DFT results

ordered NiGe0.5Si0.5(001) [P21] (4.7 Å thick film) was studied in DFT-PBE, where its surface energy per unit area equals 0.63 J m-2. Within DFT-PBEsol, the (010) surface of SnSi5 [Imm2] (5.9 Å film, hydrogen-capped) is found to have a nucleus-to-nucleus film thickness excluding hydrogen atoms of 4.169 Å and a shortest distance between non-H atoms of 2.339 Å. Substitutional I on the S site in antifluorite rubidium sulphide (dopant: I, 25%) was studied in DFT-PBEsol (remark: doubtful), where its net spin magnetisation per cell equals 0.481 Bohr magnetons and its largest atomic spin magnetic moment equals 0.006 Bohr magnetons. Within rSCAN, the (110) surface of beta-tin Si [I41/amd] (21.9 Å film) is found to have a DOS within ~0.2 eV of E_F of 0.359 states/eV per atom.